Simulation summary

Calculations on CdSn3Se4 in #123 (+1.5% shear, axes [100] and [001]) with PET-OMat-S (machine-learned potential) yield an energy relative to the unstrained cell of 0.248 meV/atom and a shear stress of 0.198 GPa.

With PBEsol+D3, we obtain for SiC in Cmmm (+4.5% shear strain between [010] and [100]) an energy relative to the unstrained cell of 0.985 meV/atom and a shear stress of 0.519 GPa.

Calculations on CaCrMnP2 in I-4m2 (+3% biaxial strain in the (100) plane) with PET-OMat-S (machine-learned potential) yield an energy relative to the unstrained cell of 8.599 meV/atom and a mean in-plane stress, positive in tension of 2.791 GPa.

Calculations on LaInTe2 in #160 (+2% strain along the [11-20] axis, no transverse cell relaxation) with DFT (r2SCAN) yield an energy relative to the unstrained cell of 2.045 meV/atom and a uniaxial stress, positive in tension of 0.840 GPa.

Calculations on CdI2-type silicon(IV) sulfide (uniaxial strain ∥ [11-20]: +1%) with PBEsol+D3(BJ) yield an energy relative to the unstrained cell of 1.090 meV/atom and a uniaxial stress, positive in tension of 2.030 GPa.

Calculations on beta-PbO2 in P42/mnm (+1.5% biaxial strain in the (110) plane) with hybrid DFT (HSE06) yield an energy relative to the unstrained cell of 7.756 meV/atom and a mean in-plane stress, positive in tension of 5.771 GPa.

With DFT (r2SCAN), we obtain for tetragonal barium dioxide ((110) biaxial strain, ε = -3%) an energy relative to the unstrained cell of 18.50 meV/atom and a mean in-plane stress, positive in tension of -6.069 GPa.

Calculations on barium trisulfide in #113 ((001) biaxial strain, ε = +1%) with MACE-MPA-0+D3(BJ) (machine-learned potential) yield an energy relative to the unstrained cell of 1.223 meV/atom and a mean in-plane stress, positive in tension of 0.772 GPa.

With DFT (r2SCAN), we obtain for Ag4AuSn in C2 (-3.6% uniaxial strain along [001]) (remark: doubtful) an energy relative to the unstrained cell of 5.227 meV/atom.

Calculations on coesite (silicon(IV) oxide) ((010) biaxial strain, ε = -0.5%) with DFT (PBEsol) yield an energy relative to the unstrained cell of 0.409 meV/atom and a mean in-plane stress, positive in tension of -1.124 GPa.

Calculations on Rb2YScSe4 in #10 (uniaxial strain ∥ [001]: +1.2%) with AM05 yield an energy relative to the unstrained cell of 0.707 meV/atom and a uniaxial stress, positive in tension of 0.755 GPa.

With DFT (PBEsol), we obtain for CdInAlSe3Te in #1 (+3.6% strain along the [100] axis, no transverse cell relaxation) an energy relative to the unstrained cell of 5.002 meV/atom and a uniaxial stress, positive in tension of 1.542 GPa.

With DFT (r2SCAN), we obtain for wolframite-type scandium orthotantalate (uniaxial strain ∥ [010]: -1%) an energy relative to the unstrained cell of 0.644 meV/atom and a uniaxial stress, positive in tension of -1.769 GPa.

Calculations on LiScNiSi in #216 ((001) biaxial strain, ε = +2.4%) with BLYP yield an energy relative to the unstrained cell of 8.406 meV/atom and a mean in-plane stress, positive in tension of 3.945 GPa.

With DFT (PBEsol), we obtain for CdSiPBi in #24 (+2.4% strain along the [010] axis, no transverse cell relaxation) an energy relative to the unstrained cell of 3.870 meV/atom and a uniaxial stress, positive in tension of 1.943 GPa.

Calculations on Zn2SSe in P-4m2 (+1.6% biaxial strain in the (001) plane) with optB88-vdW yield an energy relative to the unstrained cell of 2.294 meV/atom and a mean in-plane stress, positive in tension of 1.195 GPa.

With DFT (PBEsol), we obtain for YGaF6 in #225 (+2% (001) biaxial strain, out-of-plane dimension fixed) an energy relative to the unstrained cell of 10.12 meV/atom and a mean in-plane stress, positive in tension of 4.609 GPa.

With DFT (r2SCAN), we obtain for In3Al2P2As3 in #44 (+3% shear, axes [100] and [001]) an energy relative to the unstrained cell of 3.318 meV/atom and a shear stress of 1.415 GPa.

With DFT (r2SCAN), we obtain for GeSi2 in Imma (-3% biaxial strain in the (001) plane, other dimensions held) an energy relative to the unstrained cell of 27.09 meV/atom and a mean in-plane stress, positive in tension of -7.270 GPa.

With hybrid DFT (HSE06), we obtain for Cu2SnTe3 in #44 ((001) biaxial strain, ε = -1.6%) an energy relative to the unstrained cell of 3.006 meV/atom and a mean in-plane stress, positive in tension of -1.058 GPa.

Calculations on Ba2SrO3 in #71 (uniaxial strain ∥ [010]: -1.5%) with SevenNet-0 (machine-learned potential) yield an energy relative to the unstrained cell of 1.335 meV/atom and a uniaxial stress, positive in tension of -1.416 GPa.

Calculations on Cu2HgSiSe4 in #121 ((001) biaxial strain, ε = -1.5%) with OFR2 yield an energy relative to the unstrained cell of 2.200 meV/atom and a mean in-plane stress, positive in tension of -1.104 GPa.

With rev-vdW-DF2, we obtain for Sr2OIBr in #46 ((100) biaxial strain, ε = +1.5%) an energy relative to the unstrained cell of 2.066 meV/atom and a mean in-plane stress, positive in tension of 0.747 GPa.

Calculations on Ba4Y3LuO10 in #8 ((010) biaxial strain, ε = -1%) with DFT (r2SCAN) yield an energy relative to the unstrained cell of 1.748 meV/atom and a mean in-plane stress, positive in tension of -1.545 GPa.

With PET-OMat-S (machine-learned potential), we obtain for Ba3SrTa2O9 in #164 ((0001) biaxial strain, ε = +2%) an energy relative to the unstrained cell of 7.251 meV/atom and a mean in-plane stress, positive in tension of 3.546 GPa.

Calculations on alpha-Zn2V2O7 in C2/c (+1.5% shear strain between [010] and [100]) with DFT (PBEsol) yield an energy relative to the unstrained cell of 0.220 meV/atom and a shear stress of 0.355 GPa.

With MACE-MPA-0 (machine-learned potential), we obtain for ZrFeRhGa in #216 ((001) biaxial strain, ε = +1.5%) an energy relative to the unstrained cell of 4.046 meV/atom and a mean in-plane stress, positive in tension of 2.873 GPa.

Calculations on Mg3Zn4S5Se2 in #160 (+1.2% shear, axes [0001] and [11-20]) with DFT (PBEsol) yield an energy relative to the unstrained cell of 0.160 meV/atom and a shear stress of 0.201 GPa.

With DFT (PBEsol), we obtain for columbite-type tin(IV) oxide (+2.4% (001) biaxial strain, out-of-plane dimension fixed) an energy relative to the unstrained cell of 16.54 meV/atom and a mean in-plane stress, positive in tension of 8.720 GPa.

With GFN1-xTB (tight binding), we obtain for beta-elemental tin in #141 ((100) biaxial strain, ε = +1.2%) (remark: doubtful) an energy relative to the unstrained cell of -126.3 meV/atom and a mean in-plane stress, positive in tension of -8.014 GPa.

With PET-MAD-S 1.6 (machine-learned potential), we obtain for cubic aluminium antimonide (uniaxial strain ∥ [110]: +1%) an energy relative to the unstrained cell of 0.573 meV/atom and a uniaxial stress, positive in tension of 0.662 GPa.

Calculations on Ba2Ta2O7 in #74 (+2.4% shear, axes [001] and [010]) with PET-MAD-S 1.6 (machine-learned potential) yield an energy relative to the unstrained cell of 2.453 meV/atom and a shear stress of 2.244 GPa.